double perovskite Ba2MgUO6 / PBEsol / volume 14.5 Å³/atom
monoclinic Cd2Zn2Se3Te (space group #5) / PBE0 / calculated smallest direct gap 2.405 eV